Calculated properties

Ti2N2O [Cmc21]; SCAN (remark: doubtful); hole mass (harmonic mean over directions) 1.806 m_e
Mg3ZnS2Se2 [I4/mmm], +2.25% uniaxial strain along [100], other dimensions held; DFT-PBE (remark: doubtful: the gap is so narrow that the bands may be inverted); hole mass (harmonic mean over directions) 0.430 m_e
CsNbO3 [P4mm]; DFT (r2SCAN) (remark: doubtful); hole mass (harmonic mean over directions) 1.614 m_e
ordered W0.5Mo0.5Te2, sheet, ε_biax = +2% in plane; DFT (r2SCAN); hole mass (harmonic mean over directions) 0.456 m_e; energy relative to the unstrained cell 9.460 meV/atom; mean in-plane stress, positive in tension 2.053 N/m
CdInGaO4 [Imma]; DFT-PBE (remark: doubtful); hole mass (harmonic mean over directions) 1.445 m_e
cubic perovskite PbSnO3; rev-vdW-DF2 (remark: doubtful); hole mass (harmonic mean over directions) 1.871 m_e
In2GeSiO7 [Cm], under +6.75% shear between [001] and [010]; DFT-PBEsol (remark: doubtful); hole mass (harmonic mean over directions) 2.592 m_e
Sc2YAlO6 [Cm]; DFT-PBE (remark: doubtful); hole mass (harmonic mean over directions) 1.232 m_e
YSc2In2N5 [R-3m]; DFT-PBE; hole mass (harmonic mean over directions) 0.429 m_e
ordered CuIn0.5Ga0.5O2 [P2/m], -1% [100] uniaxial strain; PBEsol+D3(BJ) (remark: doubtful); hole mass (harmonic mean over directions) 1.020 m_e
Ge3Si3N8 [P-6]; optB88-vdW (remark: doubtful); hole mass (harmonic mean over directions) 5.832 m_e
Y3Sc3GaN7 [R3m]; DFT-PBE (remark: doubtful: the gap is so narrow that the bands may be inverted); hole mass (harmonic mean over directions) 0.496 m_e
PbSO4 [Pmn21]; DFT-PBE (remark: doubtful); hole mass (harmonic mean over directions) 0.819 m_e
CdPbSi2O7 [C2]; revPBE; hole mass (harmonic mean over directions) 1.899 m_e
ordered Ga0.75Al0.25Sb [Amm2], under 1.5 GPa pressure; GLLB-SC; hole mass (harmonic mean over directions) 0.095 m_e
Na2AgInF6 [Fm-3m]; DFT-PBEsol (remark: doubtful); hole mass (harmonic mean over directions) 1.855 m_e
Cu3NbSe3S [R3m], biaxially strained by +2% in the (11-20) plane; RPBE; hole mass (harmonic mean over directions) 0.672 m_e
SnGe4Te5 [Cm]; TPSS; hole mass (harmonic mean over directions) 0.055 m_e
ordered PbSe0.5Te0.5 [P4/mmm], +1.5% [110] uniaxial strain; DFT-PBE (remark: doubtful: the gap is so narrow that the bands may be inverted); hole mass (harmonic mean over directions) 0.121 m_e
Ba3B2As4 [P212121], under 8 GPa pressure; DFT (r2SCAN); hole mass (harmonic mean over directions) 1.392 m_e
Sn3N4 [I-43d]; DFT (LDA) (remark: doubtful); hole mass (harmonic mean over directions) 0.718 m_e
CaCO3 [Pnma], on the lattice of PbCO3; DFT-PBEsol (remark: doubtful); hole mass (harmonic mean over directions) 2.805 m_e
Mg6SSe5 [R3]; r²SCAN+D3(BJ); hole mass (harmonic mean over directions) 0.682 m_e
GaAl2B3N6 [P3m1], under +4.5% shear between [11-20] and [1-100]; DFT (r2SCAN); hole mass (harmonic mean over directions) 0.714 m_e; energy relative to the unstrained cell 5.952 meV/atom; shear stress 4.698 GPa
SrZnO2 [P4/mmm]; DFT (r2SCAN) (remark: doubtful); hole mass (harmonic mean over directions) 1.090 m_e
ordered Sc0.5Al0.5N [Pna21]; DFT-PBEsol (remark: doubtful); hole mass (harmonic mean over directions) 0.826 m_e
SnSi5C6 [P3m1], -2.4% biaxial strain in the (0001) plane; DFT-PBE; hole mass (harmonic mean over directions) 0.615 m_e; energy relative to the unstrained cell 22.10 meV/atom; mean in-plane stress, positive in tension -13.38 GPa
LaNbO4 [Pmc21]; DFT-PBE (remark: doubtful); hole mass (harmonic mean over directions) 2.227 m_e
YSc4GaN6 [Cm]; AM05 (remark: doubtful: the gap is so narrow that the bands may be inverted); hole mass (harmonic mean over directions) 0.368 m_e
PbTiO4 [Cmmm]; GLLB-SC; hole mass (harmonic mean over directions) 1.793 m_e
BeZnSeTe [P3m1]; DFT-PBE; hole mass (harmonic mean over directions) 0.323 m_e; shear modulus (Hill average) 32.39 GPa; Young's modulus (Hill average) 81.55 GPa; elastic constant C11 101.5 GPa; elastic constant C12 36.33 GPa
ordered CdBiS2I0.5Br0.5 [Cm], biaxially strained by +3.6% in the (001) plane; DFT (r2SCAN); hole mass (harmonic mean over directions) 1.189 m_e; energy relative to the unstrained cell 12.53 meV/atom; mean in-plane stress, positive in tension 2.050 GPa